With DFT-r2SCAN, we obtain for a Zn atom (bonded to 4 O; 3.31 Å from the defect) at an O vacancy holding one H (charge -1; as H on metal; the missing O was bonded to 2 In, 1 Ga and 1 Zn; nearest metals In at 2.1 Å, Ga at 2.1 Å, Zn at 2.2 Å, In at 2.3 Å and Zn at 3.3 Å) in InGaZnO4 with an amorphous structure (remark: such values missed their lab check; a learned potential made the glass; it may ionize in a larger cell; metals trap two of the electrons, and in HSE06 such forms are almost never as stable as charge +1; the sign means little, as η is near 1) a nuclear quadrupole coupling constant C_Q of ⁶⁷Zn of 17.5 MHz and a quadrupolar asymmetry parameter ηQ of 0.99.